formula	space group	theory	remark	hole eff. mass (directional harmonic avg.) [m₀]
orthorhombic YSc2AlN4	Fmmm, orthorhombic	PBEsol	doubtful: the gap is so narrow that the bands may be inverted	0.301